At the r2SCAN level, orthorhombic HfZrZn₂In (space group Amm2) shows a shear modulus of 68.5 GPa, a Young's modulus of 171 GPa, a Poisson ratio of 0.25, a density of 9.20 g/cm³, a hydrostatic bulk modulus of 113 GPa and a universal anisotropy index of 0.37.
At the r2SCAN level, tetragonal Ti₃CrPt₁₂ (space group P4/mmm) shows a shear modulus of 110 GPa, a Young's modulus of 288 GPa, a Poisson ratio of 0.31, a density of 17.5 g/cm³, a hydrostatic bulk modulus of 249 GPa and a universal anisotropy index of 0.33.
Experimentally, GdCrO3 (Pnma) has a density of 7.662 g/cm³ (perovskite, from unit-cell volume). At the r2SCAN+U level, perovskite gadolinium orthochromite shows a shear modulus of 102 GPa, a Young's modulus of 262 GPa, a Poisson ratio of 0.28, a density of 7.63 g/cm³, a hydrostatic bulk modulus of 203 GPa and a universal anisotropy index of 0.17.
According to r2SCAN, orthorhombic YRuIr (space group Imma) has a shear modulus of 58.1 GPa, a Young's modulus of 159 GPa, a Poisson ratio of 0.36, a density of 11.9 g/cm³, a hydrostatic bulk modulus of 194 GPa and a universal anisotropy index of 0.48.
At the r2SCAN+rVV10 level, rhombohedral Y₃In₃HfTe₈ (space group R-3m) shows a shear modulus of 21.8 GPa, a Young's modulus of 51.9 GPa, a Poisson ratio of 0.19, a density of 5.89 g/cm³, a hydrostatic bulk modulus of 27.6 GPa and a universal anisotropy index of 0.88.
At the r2SCAN level, PtZnAl4 (space group I41/amd) shows a shear modulus of 50.9 GPa, a Young's modulus of 132 GPa, a Poisson ratio of 0.30, a density of 5.94 g/cm³, a hydrostatic bulk modulus of 108 GPa and a universal anisotropy index of 0.34.
According to r2SCAN+rVV10, Ba2ZnTe2F2 (space group P-4m2) has a shear modulus of 24.8 GPa, a Young's modulus of 63.2 GPa, a Poisson ratio of 0.27, a density of 5.72 g/cm³, a hydrostatic bulk modulus of 45.3 GPa and a universal anisotropy index of 1.2.
At the r2SCAN level, hexagonal Y₃Rh₂PtIn₃ (space group P-62m) shows a shear modulus of 30.9 GPa, a Young's modulus of 84.6 GPa, a Poisson ratio of 0.37, a density of 8.74 g/cm³, a hydrostatic bulk modulus of 107 GPa and a universal anisotropy index of 0.75.
In the lab, K2S2O6 (P321) shows a density of 2.278 g/cm³ (hexagonal). According to r2SCAN, trigonal potassium dithionate (space group P321) has a shear modulus of 10.0 GPa, a Young's modulus of 24.6 GPa, a Poisson ratio of 0.23, a density of 2.28 g/cm³, a hydrostatic bulk modulus of 15.1 GPa and a universal anisotropy index of 0.30.
At the r2SCAN level, TiCuGeSi (space group P4/nmm) shows a shear modulus of 86.2 GPa, a Young's modulus of 212 GPa, a Poisson ratio of 0.23, a density of 6.16 g/cm³, a hydrostatic bulk modulus of 131 GPa and a universal anisotropy index of 0.27.
According to r2SCAN+rVV10, C12H22O4Pb (space group P-1) has a shear modulus of 6.7 GPa, a Young's modulus of 17.3 GPa, a Poisson ratio of 0.29, a density of 2.19 g/cm³, a hydrostatic bulk modulus of 13.1 GPa and a universal anisotropy index of 2.0.
According to r2SCAN+rVV10, monoclinic AlAsSe₄ (space group C2/c) has a shear modulus of 6.5 GPa, a Young's modulus of 16.9 GPa, a Poisson ratio of 0.30, a density of 3.99 g/cm³, a hydrostatic bulk modulus of 11.7 GPa and a universal anisotropy index of 8.0.
At the r2SCAN level, tetragonal Pt₅InSi (space group P4/mmm) shows a shear modulus of 74.9 GPa, a Young's modulus of 202 GPa, a Poisson ratio of 0.35, a density of 16.7 g/cm³, a hydrostatic bulk modulus of 221 GPa and a universal anisotropy index of 0.56.
At the r2SCAN level, orthorhombic SrRh₂Ge (space group Cmcm) shows a shear modulus of 44.9 GPa, a Young's modulus of 119 GPa, a Poisson ratio of 0.32, a density of 7.67 g/cm³, a hydrostatic bulk modulus of 111 GPa and a universal anisotropy index of 0.22.
According to r2SCAN, orthorhombic Y₃O₄Cl (space group Cmcm) has a shear modulus of 31.9 GPa, a Young's modulus of 87.4 GPa, a Poisson ratio of 0.37, a density of 4.48 g/cm³, a hydrostatic bulk modulus of 111 GPa and a universal anisotropy index of 7.0.
According to r2SCAN, MgCu5Al2 (space group P4/mmm) has a shear modulus of 55.3 GPa, a Young's modulus of 144 GPa, a Poisson ratio of 0.30, a density of 6.35 g/cm³, a hydrostatic bulk modulus of 123 GPa and a universal anisotropy index of 4.0.
According to r2SCAN+rVV10, HfTeS4 (space group P2/m) has a shear modulus of 23.6 GPa, a Young's modulus of 57.9 GPa, a Poisson ratio of 0.23, a density of 5.08 g/cm³, a hydrostatic bulk modulus of 26.2 GPa and a universal anisotropy index of 5.2.
According to r2SCAN, hexagonal EuAuP (space group P6₃/mmc) has a shear modulus of 42.1 GPa, a Young's modulus of 107 GPa, a Poisson ratio of 0.27, a density of 9.54 g/cm³, a hydrostatic bulk modulus of 73.9 GPa and a universal anisotropy index of 0.27.
According to r2SCAN+rVV10, SnCl4 (space group P21/c) has a shear modulus of 5.5 GPa, a Young's modulus of 13.5 GPa, a Poisson ratio of 0.23, a density of 2.90 g/cm³, a hydrostatic bulk modulus of 8.4 GPa and a universal anisotropy index of 0.11.
According to r2SCAN+U, triclinic Zn₂FeV₃O₁₁ (space group P-1) has a shear modulus of 40.0 GPa, a Young's modulus of 109 GPa, a Poisson ratio of 0.36, a density of 4.14 g/cm³, a hydrostatic bulk modulus of 132 GPa and a universal anisotropy index of 0.31.
According to r2SCAN, hexagonal Y₃Mg₃Ag₂Ga (space group P-62m) has a shear modulus of 18.5 GPa, a Young's modulus of 50.5 GPa, a Poisson ratio of 0.36, a density of 4.95 g/cm³, a hydrostatic bulk modulus of 61.9 GPa and a universal anisotropy index of 12.
Experimentally, SbSBr (Pnma) has a density of 4.94 g/cm³ (298 K, X-ray). According to r2SCAN+rVV10, orthorhombic antimony sulfide bromide (space group Pnma) has a shear modulus of 13.2 GPa, a Young's modulus of 33.4 GPa, a Poisson ratio of 0.27, a density of 4.83 g/cm³, a hydrostatic bulk modulus of 22.7 GPa and a universal anisotropy index of 0.88.
At the r2SCAN level, rhombohedral BaRh₁₂B₆ (space group R-3m) shows a shear modulus of 87.3 GPa, a Young's modulus of 231 GPa, a Poisson ratio of 0.32, a density of 9.80 g/cm³, a hydrostatic bulk modulus of 215 GPa and a universal anisotropy index of 0.33.
According to r2SCAN, tetragonal CaTiTaIr₂ (space group I-4m2) has a shear modulus of 47.5 GPa, a Young's modulus of 129 GPa, a Poisson ratio of 0.36, a density of 10.9 g/cm³, a hydrostatic bulk modulus of 153 GPa and a universal anisotropy index of 0.31.
At the r2SCAN level, orthorhombic La₃Pd₄Al₄ (space group Immm) shows a shear modulus of 28.7 GPa, a Young's modulus of 78.1 GPa, a Poisson ratio of 0.36, a density of 6.94 g/cm³, a hydrostatic bulk modulus of 92.1 GPa and a universal anisotropy index of 2.0.
According to r2SCAN, tetragonal Rh₂FeGa (space group P4/mmm) has a shear modulus of 75.2 GPa, a Young's modulus of 202 GPa, a Poisson ratio of 0.34, a density of 10.2 g/cm³, a hydrostatic bulk modulus of 216 GPa and a universal anisotropy index of 1.8.
According to r2SCAN, rhombohedral Mg₄IrAg₂ (space group R-3m) has a shear modulus of 31.3 GPa, a Young's modulus of 82.0 GPa, a Poisson ratio of 0.31, a density of 6.41 g/cm³, a hydrostatic bulk modulus of 71.1 GPa and a universal anisotropy index of 0.15.
According to r2SCAN, orthorhombic Mg₅Sb (space group Cmmm) has a shear modulus of 18.9 GPa, a Young's modulus of 49.6 GPa, a Poisson ratio of 0.31, a density of 2.98 g/cm³, a hydrostatic bulk modulus of 44.2 GPa and a universal anisotropy index of 0.74.
At the r2SCAN level, tetragonal V₄Zn (space group I4/mmm) shows a shear modulus of 49.2 GPa, a Young's modulus of 132 GPa, a Poisson ratio of 0.34, a density of 6.51 g/cm³, a hydrostatic bulk modulus of 134 GPa and a universal anisotropy index of 0.40.
According to r2SCAN, tetragonal Ca₂Pd₄Ge₃As (space group P-4m2) has a shear modulus of 17.3 GPa, a Young's modulus of 48.9 GPa, a Poisson ratio of 0.42, a density of 6.98 g/cm³, a hydrostatic bulk modulus of 95.9 GPa and a universal anisotropy index of 0.36.
According to r2SCAN, tetragonal Ti₅AlPb₂ (space group I4/mcm) has a shear modulus of 62.8 GPa, a Young's modulus of 157 GPa, a Poisson ratio of 0.25, a density of 7.57 g/cm³, a hydrostatic bulk modulus of 105 GPa and a universal anisotropy index of 0.06.
At the r2SCAN level, rhombohedral ThB₂C (space group R-3m) shows a shear modulus of 129 GPa, a Young's modulus of 314 GPa, a Poisson ratio of 0.22, a density of 8.89 g/cm³, a hydrostatic bulk modulus of 185 GPa and a universal anisotropy index of 0.41.